First-principles data

Ba2Tl2O5 (Ima2) by MACE-MPA-0 (machine-learned potential) => Hill-averaged shear modulus GH 27.61 GPa, E_VRH 73.49 GPa, ν_VRH 0.331, longitudinal sound velocity vl (polycrystalline) 3.835 km s⁻¹, transverse elastic wave velocity in the polycrystal 1.927 km s⁻¹, Debye temperature from elastic constants 241.4 K
monoclinic ordered Mo0.25W0.75C (Cm) by optB86b-vdW => DOS near EF (about ±0.4 eV) 0.440 states/eV per atom